DFT results

Al₃Mg₃N₅ (Pc) was studied in HSE06 hybrid DFT, where its computed VBM–CBM gap equals 3.52 eV. Within r²SCAN+rVV10, Sb₃S₄ (Pnma) (remark: without spin-orbit coupling) is found to have a computed VBM–CBM gap of 0.00 eV. Rh₃Mn₂O₈H (R-3m) was studied in r2SCAN meta-GGA, where its computed VBM–CBM gap equals 0.35 eV. Within HSE06 hybrid DFT, BeHgSe₂ (I-42d) is found to have a computed VBM–CBM gap of 1.90 eV. Within r2SCAN meta-GGA, Mn₂TiC (I4/mmm) is found to have a computed VBM–CBM gap of 0.00 eV. Within HSE06 hybrid DFT, Li3FeN2 (Cmce) is found to have a computed VBM–CBM gap of 3.07 eV. Within r²SCAN+rVV10, Pd₃RuP₅ (Cmc2₁) is found to have a computed VBM–CBM gap of 0.00 eV. MoGd₂O₅ (C2/m) was studied in r2SCAN meta-GGA, where its computed VBM–CBM gap equals 0.50 eV.